{"compound": "pyroxmangite (manganese metasilicate)", "space_group": "P-1, #2", "method": "DFT-HSE06", "ε_inf": 3.00, "refractive index": 1.73, "Δn": 0.020, "R (below E_g)": 0.072, "high-frequency polarizability α_∞ [Å³ per formula unit]": 5.54, "experimental value": "MnSiO3 (rhodonite, P-1): refractive index 1.733 (at 589 nm), size of the birefringence 0.013 (single crystal, at 589 nm)"}